Calculated properties

[PET-OMAD-S (machine-learned potential)] Na2ZrSe3 (space group C2/m): enthalpy of formation = -1.30 eV atom⁻¹
[MACE-MPA-0 (machine-learned potential)] ordered PbSnS1.5Te0.5 (space group Pmmm): cell volume per atom = 28.3 Å³ per atom
[PET-OMat-S (machine-learned potential)] Na2TaBiO6 (space group R3), under biaxial strain of -1.6% in the (0001) plane: cell volume per atom = 12.7 Å³ per atom
[DFT-PBEsol] AuPbAs (space group P3m1): electronic density of states near the Fermi level (within about 0.2 eV) = 0.197 states/eV per atom, G_VRH = 19.60 GPa, Young's modulus E in the Hill approximation = 53.69 GPa, C11 = 122.3 GPa, C12 = 88.30 GPa, C13 = 44.85 GPa
[r2SCAN+rVV10] Pb3S2Se (space group C2/c) (remark: doubtful): harmonic average of the effective mass of holes over crystal directions = 0.135 m_0
[DFT-PBEsol] In4BAsP2Sb2 (space group Cm): cell volume per atom = 25.8 Å³ per atom
[DFT-HSE06] Sr2MnO2Cl2 (space group I4/mmm), [001] axis strained uniaxially by +0.8%: calculated band-gap energy = 1.35 eV
[DFT-r2SCAN] Ca2Al3SnGe4 (space group Cm): calculated band-gap energy = 0.00 eV
[DFT-PBEsol] Zn6Se2TeS3 (space group P1): cell volume per atom = 21.6 Å³ per atom
[AM05+SOC] ordered HgSi0.25Ge0.75 (space group R3m) (remark: doubtful: it includes the strain energy of another functional's geometry): enthalpy of formation = 0.24 eV atom⁻¹
[r2SCAN+D3(BJ)] TiTa2Sb (space group P4_2/mmc): calculated band-gap energy = 0.00 eV
[DFT (LDA)] Ta5Mo3 (space group Im-3m): electronic density of states near the Fermi level (within about 0.2 eV) = 0.928 states/eV per atom
[MS2] Ca2PtSe (space group P4/mmm): calculated band-gap energy = 1.06 eV
[DFT-PBEsol] ZrSnSi2CGe3 (space group Cm): elastic Debye temperature θD = 336.4 K
[DFT-r2SCAN] NaLi2Nb3O6 (space group Cm): average bond length from Li to its 6 closest atoms = 2.200 Å, average bond length from Na to its 6 closest atoms = 2.241 Å
[rMS-RPBEl] Y3Au2Ga (space group P4/mmm), [100] axis strained uniaxially by +1.5%: electronic density of states near the Fermi level (within about 0.2 eV) = 0.548 states/eV per atom, E_strain = 1.167 meV per atom, axial stress under uniaxial loading (tensile positive) = 1.035 GPa
[GFN1-xTB (tight binding)] Ga3BP4 (space group Pmm2): minimum optical phonon frequency ω_min at the Γ point (imaginary modes negative) = 81.34 cm⁻¹
[DFT-PBEsol] CaRh2GaSi (space group I4mm): cell volume per atom = 17.1 Å³ per atom
[DFT-r2SCAN] CdSnAsSb (space group R3m) (remark: without LO-TO splitting): highest-frequency Γ mode without LO–TO splitting = 228 cm⁻¹
[DFT-HSE06] RuCo8 (space group I4/mmm) (remark: doubtful: the cell isn't fully relaxed): cell volume per atom = 12.2 Å³ per atom
[BEEF-vdW] Ca3Mg2Al (space group P4/mmm): cell volume per atom = 29.4 Å³ per atom
[vdW-DF-cx] La2CdSi2 (space group Immm): electronic density of states near the Fermi level (within about 0.2 eV) = 0.914 states/eV per atom
[LAK] CGeSi6 (space group R3m) (remark: doubtful: it includes the strain energy of another functional's geometry): enthalpy of formation = 0.23 eV atom⁻¹
[DFT-PBEsol] Ti2AlC MAX phase (space group P63/mmc): electrical resistivity at 300 K = 11.2 μΩ·cm [experiment: resistivity 36 μΩ cm (211 MAX phase, 300 K)]
[SevenNet-0 (machine-learned potential)] Ta2Ni4Al5Ge (space group I4/mmm): enthalpy of formation = -0.49 eV atom⁻¹
[DFT-HSE06] BaRh2O6 (space group P-31m): C33 = 101.7 GPa, C44 = 28.79 GPa, polycrystalline Poisson's ratio ν (Hill average) = 0.336, aggregate compressional wave velocity VP = 5.107 km/s, shear sound speed (polycrystalline) = 2.536 km/s, elastic Debye temperature θD = 347.1 K
[PET-OMat-S (machine-learned potential)] IrGe2 (space group Pnnm) (remark: without LO-TO splitting): highest-frequency Γ mode without LO–TO splitting = 258 cm⁻¹
[DFT-r2SCAN] Sr2ZrSnO6 (space group Pm): cell volume per atom = 18.4 Å³ per atom
[TM] C38-type MnAlGe, under an applied pressure of 20 GPa: magnetic moment per atom = 0.66 μB/atom [experiment: MnAlGe (Cu2Sb type, P4/nmm) at ambient pressure: saturation moment per atom 0.567 μB]
[DFT (LDA)] WHfMoO6 (space group P312) (remark: doubtful): cell volume per atom = 11.0 Å³ per atom
[DFT-r2SCAN] CuTlTe2 (space group I-42d): theoretical density = 6.903 g/cc, average nearest-neighbor distance ⟨dNN⟩ = 2.660 Å, lattice constant a = 6.307 Å, unit cell dimension c = 12.65 Å, mean bond length between the Tl site and its 4 nearest neighbours = 2.913 Å
[DFT-HSE06] Cr4N (space group Cmmm) (remark: doubtful: it relaxed to a cell whose proportions differ from the given one's by over 8%): electronic density of states near the Fermi level (within about 0.2 eV) = 0.665 states/eV per atom